Within r²SCAN, O(i)-B(Si) in zincblende Si0.5Ge0.5 (-1 charge state in the ordered alloy) (remark: such values missed their lab check; one k-point can split like atoms by about 0.3 eV) is found to have an initial-state Ge 2p binding-energy shift from the perfect crystal (one atom 3.4 Å from the defect's centre) of -0.31 eV, an initial-state Ge 2p binding-energy shift from the perfect crystal (mean over 2 atoms 3.7 Å from the defect's centre) of -0.44 eV, an initial-state Ge 2p binding-energy shift from the perfect crystal (mean over 2 atoms 4.5 Å from the defect's centre) of -0.35 eV, an initial-state Ge 2p binding-energy shift from the perfect crystal (one atom 4.6 Å from the defect's centre) of -0.46 eV, an initial-state Ge 2p binding-energy shift from the perfect crystal (one atom 4.7 Å from the defect's centre) of -0.10 eV and an initial-state Si 2p binding-energy shift from the perfect crystal (one atom 5.0 Å from the defect's centre) of -0.26 eV. Se(Ge) in alpha-Ge (experimental lattice constants, q = 0) was studied in r²SCAN (remark: such values missed their lab check; one k-point can split like atoms by about 0.3 eV), where its initial-state Ge 2p binding-energy shift from the perfect crystal (mean over 3 atoms 2.6 Å from the defect's centre, the lower in value of 2 sorts there) equals 0.34 eV, its initial-state Ge 2p binding-energy shift from the perfect crystal (one atom 2.6 Å from the defect's centre, the higher in value of 2 sorts there) equals 0.56 eV, its initial-state Ge 2p binding-energy shift from the perfect crystal (mean over 8 atoms 4.0 Å from the defect's centre, the lower in value of 2 sorts there) equals 0.07 eV, its initial-state Ge 2p binding-energy shift from the perfect crystal (mean over 3 atoms 4.0 Å from the defect's centre, the higher in value of 2 sorts there) equals 0.13 eV and its initial-state Ge 2p binding-energy shift from the perfect crystal (one atom 4.7 Å from the defect's centre) equals 0.09 eV.